Simulation summary

ωB97X-D3(BJ) gives the bimolecular gas-phase exchange SiHCl3 + SiF4 → SiCl3F + SiHF3 an activation entropy at 298 K and 1 bar relative to the separated reactants on the singlet surface of -157.4 J/(mol K) and a zero-point energy of the singlet transition state relative to the separated reactants of 2.4 kJ mol⁻¹. ωB97X-D3(BJ) predicts that the oxidative addition of Cl2 at the Rh centre of Rh(Me-amd)(CO)2 in the gas phase to yield Rh(Me-amd)Cl2(CO)2 (Me-amd: N,N'-dimethylacetamidinate) (remark: spin-contaminated) has an activation entropy at 298 K and 1 bar relative to the separated reactants on the singlet surface of -152.6 J/(mol K) and a zero-point energy of the singlet transition state relative to the separated reactants of 0.5 kJ mol⁻¹. ωB97X-D3(BJ) gives the gas-phase insertion MoCp2Cl2 + SiH2 → Mo(SiH2Cl)Cp2Cl (remark: spin-contaminated) an activation entropy at 298 K and 1 bar relative to the separated reactants on the singlet surface of -170.0 J/(mol K) and a zero-point energy of the singlet transition state relative to the separated reactants of 6.7 kJ mol⁻¹. ωB97X-D3(BJ) gives the gas-phase abstraction from the vanadium complex V(N(CH3)2)4 by CH3, yielding V(CH3NCH2)(N(CH3)2)3 and CH4 a ΔS_act at 298 K and 1 bar (triplet PES, separated reactants as reference) of -130.3 J/(mol K) and a ΔZPVE from separated reactants to the transition state on the triplet PES of -1.6 kJ mol⁻¹. ωB97X-D3(BJ) predicts that the gas-phase protolysis PtF6 + HCOOH → Pt(HCOO)F5 + HF has a ΔS_act at 298 K and 1 bar (triplet PES, separated reactants as reference) of -122.7 J/(mol K) and a ΔZPVE from separated reactants to the transition state on the triplet PES of -10.2 kJ mol⁻¹. ωB97X-D3(BJ) predicts that In(CH3)3 + PH3 → In(CH3)2(PH2) + CH4 (gas-phase protonolysis) has an activation entropy at 298 K and 1 bar relative to the separated reactants on the singlet surface of -153.8 J/(mol K) and a zero-point energy of the singlet transition state relative to the separated reactants of 0.4 kJ mol⁻¹. ωB97X-D3(BJ) predicts that the gas-phase ligand exchange TiH3F + SiH4 → TiH4 + SiH3F has an activation entropy at 298 K and 1 bar relative to the separated reactants on the singlet surface of -124.5 J/(mol K) and a zero-point energy of the singlet transition state relative to the separated reactants of 6.4 kJ mol⁻¹. ωB97X-D3(BJ) gives the formation of GeH3SiHCl2 from SiH2Cl2 and GeH2 via gas-phase insertion an activation entropy at 298 K and 1 bar relative to the separated reactants on the singlet surface of -152.1 J/(mol K) and a zero-point energy of the singlet transition state relative to the separated reactants of 6.0 kJ mol⁻¹. ωB97X-D3(BJ) predicts that the gas-phase protolysis InCp + N2H4 → In(NH2NH) + CpH has an activation entropy at 298 K and 1 bar relative to the separated reactants on the singlet surface of -141.8 J/(mol K) and a zero-point energy of the singlet transition state relative to the separated reactants of -11.8 kJ mol⁻¹. ωB97X-D3(BJ) predicts that the vapor-phase conversion of Pt(CH3)2(CO)2 into PtH(GeH3)(CH3)2(CO)2 via GeH4 oxidative addition has an activation entropy at 298 K and 1 bar relative to the separated reactants on the singlet surface of -152.5 J/(mol K) and a zero-point energy of the singlet transition state relative to the separated reactants of 4.0 kJ mol⁻¹. PBE0-D3(BJ) predicts that the gas-phase reaction Ge(OMe)4 → GeH(OMe)3 + HCHO (remark: not checked against measurements) has a molar entropy of activation for one step at 298 K and 1 bar of -6 J/(mol K). ωB97X-D3(BJ) predicts that the gas-phase protolysis TaH3Cp2 + PH3 → TaH2(PH2)Cp2 + H2 has an activation entropy at 298 K and 1 bar relative to the separated reactants on the singlet surface of -140.6 J/(mol K) and a zero-point energy of the singlet transition state relative to the separated reactants of 3.2 kJ mol⁻¹. ωB97X-D3(BJ) predicts that the Al(CH3CH)(C2H5)2 + NH3 abstraction channel of the gas-phase Al(C2H5)3 + NH2 reaction has a ΔS‡(298 K, 1 bar) relative to separated reactants on the doublet surface of -151.0 J/(mol K) and a ZPE correction to the doublet barrier height measured from the isolated reactants of 3.4 kJ mol⁻¹.